Simulation summary

kesterite Cu2GeTe4Zn, Ni replacing Zn | hybrid DFT (HSE06) | (0/-1) acceptor level above the valence band: 0.37 eV | (0/-1) acceptor level below the conduction band: 0.17 eV
anosovite-type N5Ta3, P replacing Ta, Wyckoff position 8f (0, 0.13, 0.56) | r²SCAN with HSE06 band edges | (+4/+3) transition level above the valence band: 0.89 eV | (+4/+3) transition level below the conduction band: 1.35 eV
tetragonal ordered InAs0.5P0.5 in No. 122, vacancy on the As sublattice | DD-RSH-CAM (remark: further charges may be stable) | (+3/+1) transition level above the valence band: 0.10 eV | (+3/+1) transition level below the conduction band: 0.87 eV | (+1/-1) transition level above the valence band: 0.89 eV | (+1/-1) transition level below the conduction band: 0.08 eV
monoclinic In3Sc2Se6Y in No. 12, Zr replacing Y | DD-RSH-CAM | (+1/0) donor level above the valence band: 0.44 eV | (+1/0) donor level below the conduction band: 0.32 eV
tetragonal ordered In0.75Al0.25Sb in No. 121, Sb-on-Al antisite | hybrid DFT (HSE06) | (+2/+1) double donor level above the valence band: 0.44 eV | (+2/+1) double donor level below the conduction band: 0.39 eV | (+1/0) donor level above the valence band: 0.83 eV | (+1/0) donor level below the conduction band: 0.00 eV
trigonal O2SSeSr2Zn2 in No. 156, vacancy on the Sr sublattice, Wyckoff position 1b at (1/3, 2/3, 0.49) | DD-RSH-CAM (remark: further charges may be stable) | (+4/-1) transition level above the valence band: 1.48 eV | (+4/-1) transition level below the conduction band: 2.52 eV | (-1/-2) double acceptor level above the valence band: 1.52 eV | (-1/-2) double acceptor level below the conduction band: 2.47 eV
SiSe2 in P21/c, Mn on Si's site, site 4e at 0.34 0.15 0.72 | r²SCAN+rVV10 with HSE06 band edges | (+1/0) donor level above the valence band: 0.30 eV | (+1/0) donor level below the conduction band: 2.79 eV
monoclinic BiCa2F in No. 14, O replacing F | DD-RSH-CAM (remark: further charges may be stable) | (0/-1) acceptor level above the valence band: 0.07 eV | (0/-1) acceptor level below the conduction band: 1.68 eV
tetragonal BaLa2O5Pt in No. 127, Ba-on-La antisite | r²SCAN with HSE06 band edges (remark: further charges may be stable) | (0/-1) acceptor level above the valence band: 0.59 eV | (0/-1) acceptor level below the conduction band: 3.08 eV
orthorhombic ordered InAs0.75P0.25 in No. 25, As interstitial | hybrid DFT (HSE06) (remark: further charges may be stable) | (+3/+1) transition level above the valence band: 0.09 eV | (+3/+1) transition level below the conduction band: 0.54 eV
rhombohedral LaAlO3 in R-3c, vacancy of Al next to a vacancy of O | PBE0 (remark: the host may rearrange around v_Al–v_O(+2); the host may rearrange around v_Al–v_O(+1); a level of v_Al–v_O may be missing) | (+2/+1) double donor level above the valence band: 1.33 eV
diamond-cubic Ge, divacancy | hybrid DFT (HSE06) | (-2/-3) triple acceptor level above the valence band: 0.45 eV | (-2/-3) triple acceptor level below the conduction band: 0.30 eV | (-3/-4) transition level above the valence band: 0.65 eV | (-3/-4) transition level below the conduction band: 0.10 eV
Cu2MgTiS4 in I-42m, Al on Mg's site | r²SCAN with HSE06 band edges (remark: further charges may be stable) | (0/-1) acceptor level above the valence band: 1.83 eV | (0/-1) acceptor level below the conduction band: 0.12 eV
orthorhombic B4Mg in No. 62, vacancy on the B sublattice, Wyckoff position 8d at (0.13, 0.06, 0.44) | hybrid DFT (HSE06) (remark: further charges may be stable) | (-1/-2) double acceptor level above the valence band: 0.31 eV | (-1/-2) double acceptor level below the conduction band: 0.36 eV | (-2/-3) triple acceptor level above the valence band: 0.63 eV | (-2/-3) triple acceptor level below the conduction band: 0.04 eV
rhombohedral Bi3LaMg3 in No. 148, interstitial H | hybrid DFT (HSE06) | (+1/0) donor level above the valence band: 0.00 eV | (+1/0) donor level below the conduction band: 1.04 eV | (0/-1) acceptor level above the valence band: 0.01 eV | (0/-1) acceptor level below the conduction band: 1.03 eV
monoclinic AgAuCl4 in No. 15, O replacing Cl, Wyckoff position 8f (0.12, 0.02, 0.41) | hybrid DFT (HSE06) | (+1/0) donor level above the valence band: 0.09 eV | (+1/0) donor level below the conduction band: 1.68 eV
triclinic Nb2O5 in No. 1, Cl replacing O, Wyckoff position 1a (0.62, 0.4, 0.85) | r²SCAN with HSE06 band edges (remark: further charges may be stable) | (+1/0) donor level above the valence band: 2.89 eV | (+1/0) donor level below the conduction band: 0.16 eV
zinc-blende AsGa, Ga interstitial | r²SCAN with HSE06 band edges (remark: further charges may be stable) | (+1/0) donor level above the valence band: 1.35 eV
alpha-O5V2 in No. 59, vacancy on the O sublattice, atomic position 4e: 0.25, 0.1, 0.49 | DD-RSH-CAM (remark: further charges may be stable) | (+2/+1) double donor level above the valence band: 1.92 eV
antiperovskite Ca3OSn in No. 221, interstitial H | hybrid DFT (HSE06) (remark: further charges may be stable) | (+1/-1) transition level above the valence band: 0.30 eV | (+1/-1) transition level below the conduction band: 0.07 eV
MgSb2O4 in P42/mbc, Ni on Mg's site | r²SCAN with HSE06 band edges | (+1/0) donor level above the valence band: 0.75 eV
orthorhombic Ca4MgN6Si2 in No. 70, vanadium replacing Mg | r²SCAN with HSE06 band edges | (+3/+2) triple donor level above the valence band: 0.02 eV | (+3/+2) triple donor level below the conduction band: 3.63 eV
α-quartz GeO2 in No. 152, oxygen divacancy | PBE0 (remark: v_O–v_O(+4) may not be converged; v_O–v_O(+2) may not be converged) | (+4/+2) transition level above the valence band: 2.67 eV
tetragonal DyNbO4 in No. 88, Dy-on-Nb antisite | r²SCAN with HSE06 band edges (remark: 4f levels left out) | (+4/+3) transition level above the valence band: 0.18 eV
tetragonal As4Be2SiSn in No. 82, Cr replacing Sn | hybrid DFT (HSE06) | (0/-1) acceptor level above the valence band: 0.46 eV | (0/-1) acceptor level below the conduction band: 0.85 eV | (-1/-2) double acceptor level above the valence band: 1.16 eV | (-1/-2) double acceptor level below the conduction band: 0.16 eV
La2SiO5 in P21/c, Zr on La's site, site 4e at 0.01 0.12 0.23 | r²SCAN with HSE06 band edges | (-2/-3) triple acceptor level above the valence band: 6.06 eV | (-2/-3) triple acceptor level below the conduction band: 0.18 eV
cubic ordered GaSb0.25As0.75 in No. 215, O replacing As | hybrid DFT (HSE06) | (+1/-1) transition level above the valence band: 0.49 eV | (+1/-1) transition level below the conduction band: 0.37 eV
triclinic I3O9Tl2 in No. 2, vacancy on the O sublattice, atomic position 2i: 0.41, 0.2, 0.41 | DD-RSH-CAM (remark: From another starting structure this defect rearranged the whole cell, so a lower form exists, its energies are upper limits, and its levels may be wrong) | (+2/0) transition level above the valence band: 1.72 eV | (+2/0) transition level below the conduction band: 2.12 eV
tetragonal LaNbO4 in No. 88, W replacing Nb | DD-RSH-CAM | (0/-1) acceptor level above the valence band: 5.78 eV | (0/-1) acceptor level below the conduction band: 1.27 eV
inverse spinel Mg2O4Sn in No. 74, vacancy on the Mg sublattice, multiplicity 4, Wyckoff letter c, fractional position 0.25, 0.25, 0.25 | hybrid DFT (HSE06) | (-1/-2) double acceptor level above the valence band: 2.02 eV | (-1/-2) double acceptor level below the conduction band: 2.46 eV
ekanite (Ca2O20Si8Th), Nb replacing Th | r²SCAN with HSE06 band edges | (+1/0) donor level above the valence band: 3.13 eV | (+1/0) donor level below the conduction band: 3.66 eV | (0/-1) acceptor level above the valence band: 5.57 eV | (0/-1) acceptor level below the conduction band: 1.22 eV
orthorhombic CaCuSe2TeY in No. 63, vacancy on the Te sublattice | DD-RSH-CAM (remark: further charges may be stable) | (+2/0) transition level above the valence band: 0.69 eV | (+2/0) transition level below the conduction band: 1.06 eV